Computed values

Formula, System, Functional, Remark, Relative phase energy with the monoclinic film taken as zero [meV per formula unit]
tetragonal (P42/nmc) Hf0.5Zr0.5O2 with Si on 6.25% of the cation sites, "clamped to the polar phase's (111) plane at +2% biaxial strain, in its own lowest orientation, one quasi-random Hf15Zr15Si2O64 cell", r2SCAN+rVV10, "this method missed its lab check; the tetragonal cell is distorted, and is tetragonal only on average", -44.6
"silicon-doped tetragonal-phase HfO2 (P42/nmc), doping level 6.25% of cation sites", "in-plane lattice fixed to the polar phase's (001) plane at +2% biaxial strain, most stable orientation of this phase, one Hf30Si2O64 special quasirandom structure", DFT (PBEsol), "the same calculation in r2SCAN+rVV10 missed its lab check; the tetragonal cell is distorted, and is tetragonal only on average", 54.1